Simulation summary

We ran r²SCAN on an In atom (bonded to 6 O at 2.09 to 2.51 Å) in amorphous oxide of In and Ga in the atomic ratio 1:1 (pristine structure from quench run 8) (remark: such values missed their lab check, which had only other elements; a learned potential made the glass; the sign means little, as η is near 1) and found that its C_Q (e²qQ/h) of ¹¹⁵In is 189 MHz and its ηQ is 0.93. We ran r²SCAN on an In atom (bonded to 5 O; 2.64 Å from the defect) at an O vacancy holding two H (charge +2; as one H on metal and a hydroxyl; the missing O was bonded to 3 In; nearest metals In at 2.1 Å, In at 2.1 Å, In at 2.2 Å, In at 3.0 Å and In at 3.5 Å) in amorphous mixed oxide of indium, gallium and zinc in the atomic proportions 4:1:1 (remark: such values missed their lab check, which had only other elements; a learned potential made the glass; the structure isn't a minimum in HSE06) and found that its C_Q (e²qQ/h) of ¹¹⁵In is 241 MHz and its ηQ is 0.89. When an In atom (bonded to 6 O; 3.44 Å from the defect) at two interstitial H from a split H2 (charge 0; as one H on metal and a hydroxyl; the metals nearest to either H are Zn at 1.6 Å, Zn at 2.4 Å, Zn at 2.4 Å, Zn at 2.5 Å and In at 2.6 Å) in amorphous oxide of In and Zn in the atomic ratio 1:2 is calculated with LAK on r²SCAN geometries (remark: such values missed their lab check, which had only other elements; a learned potential made the glass), the C_Q (e²qQ/h) of ¹¹⁵In is 178 MHz. When an In atom (bonded to 5 O; to 6 O without the defect; 3.83 Å from the defect) at an O vacancy (charge 0; the missing O was bonded to 1 In and 2 Ga; nearest metals In at 1.7 Å, Ga at 1.8 Å, Ga at 2.6 Å, Ga at 3.1 Å and In at 3.8 Å) in amorphous mixed oxide of indium, gallium and zinc in the atomic proportions 3:2:1 is calculated with LAK on r²SCAN geometries (remark: such values missed their lab check, which had only other elements; a learned potential made the glass), the C_Q (e²qQ/h) of ¹¹⁵In is -139 MHz.